First-principles data

## Ca-Au-Sn compound Ca3Au2Sn3 (#63)
r2SCAN meta-GGA results
imaginary part of the interband dielectric function at 0.5 eV: 22
imaginary part of the interband dielectric function at 0.75 eV: 20
imaginary part of the interband dielectric function at 1 eV: 18
imaginary part of the interband dielectric function at 1.25 eV: 16
imaginary part of the interband dielectric function at 1.5 eV: 16
imaginary part of the interband dielectric function at 2 eV: 20

## Au-Ga-Sn compound Au6GaSn (#148)
r2SCAN meta-GGA results
imaginary part of the interband dielectric function at 3 eV: 8.5
imaginary part of the interband dielectric function at 5 eV: 4.8

## cobalt nickel zinc germanide (CoNiZnGe) (#216)
r2SCAN meta-GGA results
imaginary part of the interband dielectric function at 0.5 eV: 8.5
imaginary part of the interband dielectric function at 0.75 eV: 7.8
imaginary part of the interband dielectric function at 1 eV: 10
imaginary part of the interband dielectric function at 1.25 eV: 11
imaginary part of the interband dielectric function at 1.5 eV: 11
imaginary part of the interband dielectric function at 2 eV: 14

## Sr-Ag-Au-In compound Sr2Ag3AuIn4 (#115)
r2SCAN meta-GGA results
imaginary part of the interband dielectric function at 0.5 eV: 104
imaginary part of the interband dielectric function at 0.75 eV: 39
imaginary part of the interband dielectric function at 1 eV: 26
imaginary part of the interband dielectric function at 1.25 eV: 23
imaginary part of the interband dielectric function at 1.5 eV: 25
imaginary part of the interband dielectric function at 2 eV: 11

## calcium silver germanide (CaAgGe2) (#62)
r2SCAN meta-GGA results
imaginary part of the interband dielectric function at 3 eV: 18
imaginary part of the interband dielectric function at 5 eV: 6.9

## Fe-Co compound Fe4Co5 (#139)
r2SCAN meta-GGA results
imaginary part of the interband dielectric function at 0.5 eV: 35
imaginary part of the interband dielectric function at 0.75 eV: 21
imaginary part of the interband dielectric function at 1 eV: 17
imaginary part of the interband dielectric function at 1.25 eV: 13
imaginary part of the interband dielectric function at 1.5 eV: 15
imaginary part of the interband dielectric function at 2 eV: 16

## Ni3PtSi4 (Pm)
r2SCAN meta-GGA results
imaginary part of the interband dielectric function at 0.5 eV: 40
imaginary part of the interband dielectric function at 0.75 eV: 21
imaginary part of the interband dielectric function at 1 eV: 15
imaginary part of the interband dielectric function at 1.25 eV: 13
imaginary part of the interband dielectric function at 1.5 eV: 15
imaginary part of the interband dielectric function at 2 eV: 18

## SrCa5Pd6 (Immm)
r2SCAN meta-GGA results
imaginary part of the interband dielectric function at 0.5 eV: 28
imaginary part of the interband dielectric function at 0.75 eV: 40
imaginary part of the interband dielectric function at 1 eV: 53
imaginary part of the interband dielectric function at 1.25 eV: 35
imaginary part of the interband dielectric function at 1.5 eV: 19
imaginary part of the interband dielectric function at 2 eV: 7.8

## Ca-Ag-Zn-Al compound CaAg4Zn2Al (#166)
r2SCAN meta-GGA results
imaginary part of the interband dielectric function at 3 eV: 9.6
imaginary part of the interband dielectric function at 5 eV: 3.3

## Rb-Ga-Bi compound RbGa2Bi2 (#139)
r²SCAN+rVV10 results
imaginary part of the interband dielectric function at 3 eV: 9.5
imaginary part of the interband dielectric function at 5 eV: 9.0

## Ca2Zn6Al (P-3m1)
r2SCAN meta-GGA results
imaginary part of the interband dielectric function at 0.5 eV: 86
imaginary part of the interband dielectric function at 0.75 eV: 75
imaginary part of the interband dielectric function at 1 eV: 62
imaginary part of the interband dielectric function at 1.25 eV: 50
imaginary part of the interband dielectric function at 1.5 eV: 29
imaginary part of the interband dielectric function at 2 eV: 13

## Ba2Pd5Cu5 (Pmmm)
r2SCAN meta-GGA results
imaginary part of the interband dielectric function at 3 eV: 12
imaginary part of the interband dielectric function at 5 eV: 5.0

## Hf-Nb-Al compound HfNb2Al2 (#127)
r2SCAN meta-GGA results
imaginary part of the interband dielectric function at 3 eV: 16
imaginary part of the interband dielectric function at 5 eV: 10

## LaPdCuIn (R3m)
r2SCAN meta-GGA results
imaginary part of the interband dielectric function at 3 eV: 11
imaginary part of the interband dielectric function at 5 eV: 7.2

## La4ZnTe3 (Cmmm)
r²SCAN+rVV10 results
imaginary part of the interband dielectric function at 0.5 eV: 44
imaginary part of the interband dielectric function at 0.75 eV: 32
imaginary part of the interband dielectric function at 1 eV: 25
imaginary part of the interband dielectric function at 1.25 eV: 17
imaginary part of the interband dielectric function at 1.5 eV: 10
imaginary part of the interband dielectric function at 2 eV: 4.9

## ordered PdSn0.5Ge0.5 (#31)
r2SCAN meta-GGA results
imaginary part of the interband dielectric function at 3 eV: 13
imaginary part of the interband dielectric function at 5 eV: 8.4